formula, symmetry, system, functional, substitution energy [eV]
orthorhombic Sc3CP, Cmcm, "N-on-C substitution, substitution level 1/6", PBEsol, -2.6